Computed values

- MgO15V6 (space group Cm, no. 8): r²SCAN+U states at the Fermi level 0.051 per eV per atom